LaAlSi2 [P-3m1] by r2SCAN meta-GGA => one-dimensional rms displacement of La atoms at 298 K 0.079 Å, one-dimensional rms displacement of Al atoms at 298 K 0.088 Å, one-dimensional rms displacement of Si atoms at 298 K 0.086 Å
Nd2O2S [P-3m1, No. 164] by r2SCAN meta-GGA => one-dimensional rms displacement of Nd atoms at 298 K 0.065 Å, one-dimensional rms displacement of O atoms at 298 K 0.078 Å, one-dimensional rms displacement of S atoms at 298 K 0.078 Å
NbPd2 [Immm, No. 71] by r2SCAN meta-GGA => one-dimensional rms displacement of Nb atoms at 298 K 0.067 Å, one-dimensional rms displacement of Pd atoms at 298 K 0.069 Å
HfV2F8 [C2/m] by r2SCAN+U => one-dimensional rms displacement of Hf atoms at 298 K 0.088 Å, one-dimensional rms displacement of V atoms at 298 K 0.085 Å, one-dimensional rms displacement of F atoms at 298 K 0.119 Å
Ba7Ge(BO3)6 [R-3, No. 148] by r2SCAN meta-GGA => one-dimensional rms displacement of Ba atoms at 298 K 0.100 Å, one-dimensional rms displacement of Ge atoms at 298 K 0.073 Å, one-dimensional rms displacement of B atoms at 298 K 0.087 Å, one-dimensional rms displacement of O atoms at 298 K 0.104 Å
MnCu4Sn [F-43m, No. 216] by r2SCAN meta-GGA => one-dimensional rms displacement of Mn atoms at 298 K 0.102 Å, one-dimensional rms displacement of Cu atoms at 298 K 0.095 Å, one-dimensional rms displacement of Sn atoms at 298 K 0.086 Å
C4H14Al2N2O10P2 [P2_1/c, No. 14] by r2SCAN+rVV10 => one-dimensional rms displacement of N atoms at 298 K 0.118 Å, one-dimensional rms displacement of H atoms at 298 K 0.181 Å, one-dimensional rms displacement of Al atoms at 298 K 0.083 Å, one-dimensional rms displacement of C atoms at 298 K 0.128 Å, one-dimensional rms displacement of P atoms at 298 K 0.084 Å, one-dimensional rms displacement of O atoms at 298 K 0.111 Å
Ba3Er2Cu2PtO10 [C2/m, No. 12] by r2SCAN meta-GGA => one-dimensional rms displacement of Ba atoms at 298 K 0.085 Å, one-dimensional rms displacement of Er atoms at 298 K 0.065 Å, one-dimensional rms displacement of Cu atoms at 298 K 0.072 Å, one-dimensional rms displacement of Pt atoms at 298 K 0.056 Å, one-dimensional rms displacement of O atoms at 298 K 0.085 Å
SmOF [Pnma, No. 62] by r2SCAN meta-GGA => one-dimensional rms displacement of Sm atoms at 298 K 0.070 Å, one-dimensional rms displacement of O atoms at 298 K 0.080 Å, one-dimensional rms displacement of F atoms at 298 K 0.114 Å
KF [Fm-3m, No. 225] by r2SCAN meta-GGA => one-dimensional rms displacement of K atoms at 298 K 0.125 Å, one-dimensional rms displacement of F atoms at 298 K 0.132 Å
Cs2NaLi2I5 [C2/m] by r2SCAN+rVV10 => one-dimensional rms displacement of Cs atoms at 298 K 0.181 Å, one-dimensional rms displacement of Na atoms at 298 K 0.192 Å, one-dimensional rms displacement of Li atoms at 298 K 0.186 Å, one-dimensional rms displacement of I atoms at 298 K 0.174 Å
V6Ni16Si7 [Fm-3m, No. 225] by r2SCAN meta-GGA => one-dimensional rms displacement of V atoms at 298 K 0.080 Å, one-dimensional rms displacement of Ni atoms at 298 K 0.064 Å, one-dimensional rms displacement of Si atoms at 298 K 0.066 Å
CsTeF5 [Pnma, No. 62] by r2SCAN meta-GGA => one-dimensional rms displacement of Cs atoms at 298 K 0.188 Å, one-dimensional rms displacement of Te atoms at 298 K 0.160 Å, one-dimensional rms displacement of F atoms at 298 K 0.211 Å
CaP [P-62m, No. 189] by r2SCAN meta-GGA => one-dimensional rms displacement of Ca atoms at 298 K 0.091 Å, one-dimensional rms displacement of P atoms at 298 K 0.089 Å
half-Heusler NiZnSb by r2SCAN meta-GGA => one-dimensional rms displacement of Ni atoms at 298 K 0.087 Å, one-dimensional rms displacement of Zn atoms at 298 K 0.096 Å, one-dimensional rms displacement of Sb atoms at 298 K 0.078 Å
PdSe2 [P2_1/c, No. 14] by r2SCAN+rVV10 => one-dimensional rms displacement of Pd atoms at 298 K 0.114 Å, one-dimensional rms displacement of Se atoms at 298 K 0.110 Å
Sn3O4 [P2_1/c, No. 14] by r2SCAN+rVV10 => one-dimensional rms displacement of Sn atoms at 298 K 0.084 Å, one-dimensional rms displacement of O atoms at 298 K 0.096 Å
BaIn2P2 [P6_3/mmc, No. 194] by r2SCAN+rVV10 => one-dimensional rms displacement of Ba atoms at 298 K 0.097 Å, one-dimensional rms displacement of In atoms at 298 K 0.098 Å, one-dimensional rms displacement of P atoms at 298 K 0.091 Å
cation-ordered rocksalt Li3NbO4 by r2SCAN meta-GGA => one-dimensional rms displacement of Li atoms at 298 K 0.117 Å, one-dimensional rms displacement of Nb atoms at 298 K 0.064 Å, one-dimensional rms displacement of O atoms at 298 K 0.079 Å
HfTi2Pt4Sb4 [I-42m, No. 121] by r2SCAN meta-GGA => one-dimensional rms displacement of Hf atoms at 298 K 0.064 Å, one-dimensional rms displacement of Ti atoms at 298 K 0.070 Å, one-dimensional rms displacement of Pt atoms at 298 K 0.071 Å, one-dimensional rms displacement of Sb atoms at 298 K 0.072 Å
CuSnSbS4 [Imma, No. 74] by r2SCAN meta-GGA => one-dimensional rms displacement of Cu atoms at 298 K 0.128 Å, one-dimensional rms displacement of Sn atoms at 298 K 0.106 Å, one-dimensional rms displacement of Sb atoms at 298 K 0.118 Å, one-dimensional rms displacement of S atoms at 298 K 0.104 Å
Y3Cu4Si4 [Immm, No. 71] by r2SCAN meta-GGA => one-dimensional rms displacement of Y atoms at 298 K 0.069 Å, one-dimensional rms displacement of Cu atoms at 298 K 0.092 Å, one-dimensional rms displacement of Si atoms at 298 K 0.074 Å
Rb2NiCl6 [Fm-3m, No. 225] by r2SCAN+U+rVV10 => one-dimensional rms displacement of Rb atoms at 298 K 0.147 Å, one-dimensional rms displacement of Ni atoms at 298 K 0.114 Å, one-dimensional rms displacement of Cl atoms at 298 K 0.144 Å
W3O8 [Pbam] by r2SCAN+U => one-dimensional rms displacement of W atoms at 298 K 0.056 Å, one-dimensional rms displacement of O atoms at 298 K 0.080 Å
MgSi2B12 [Pnma, No. 62] by r2SCAN meta-GGA => one-dimensional rms displacement of Mg atoms at 298 K 0.091 Å, one-dimensional rms displacement of Si atoms at 298 K 0.054 Å, one-dimensional rms displacement of B atoms at 298 K 0.060 Å
ZnCrF6 [R-3, No. 148] by r2SCAN+U => one-dimensional rms displacement of Zn atoms at 298 K 0.098 Å, one-dimensional rms displacement of Cr atoms at 298 K 0.084 Å, one-dimensional rms displacement of F atoms at 298 K 0.117 Å
Cu4SiP8 [I4_1/a, No. 88] by r2SCAN meta-GGA => one-dimensional rms displacement of Cu atoms at 298 K 0.108 Å, one-dimensional rms displacement of Si atoms at 298 K 0.076 Å, one-dimensional rms displacement of P atoms at 298 K 0.078 Å
CaBiF6 [R-3, No. 148] by r2SCAN meta-GGA => one-dimensional rms displacement of Ca atoms at 298 K 0.122 Å, one-dimensional rms displacement of Bi atoms at 298 K 0.116 Å, one-dimensional rms displacement of F atoms at 298 K 0.177 Å
eta2-CuAl [C2/m] by r2SCAN meta-GGA => one-dimensional rms displacement of Cu atoms at 298 K 0.078 Å, one-dimensional rms displacement of Al atoms at 298 K 0.084 Å
Ba4CoRe2O12 [R-3m] by r2SCAN+U => one-dimensional rms displacement of Ba atoms at 298 K 0.083 Å, one-dimensional rms displacement of Co atoms at 298 K 0.073 Å, one-dimensional rms displacement of Re atoms at 298 K 0.061 Å, one-dimensional rms displacement of O atoms at 298 K 0.090 Å
Mn3O4 [I41/amd] by r2SCAN+U => one-dimensional rms displacement of Mn atoms at 298 K 0.074 Å, one-dimensional rms displacement of O atoms at 298 K 0.080 Å
Ta3B4 [Immm, No. 71] by r2SCAN meta-GGA => one-dimensional rms displacement of Ta atoms at 298 K 0.043 Å, one-dimensional rms displacement of B atoms at 298 K 0.059 Å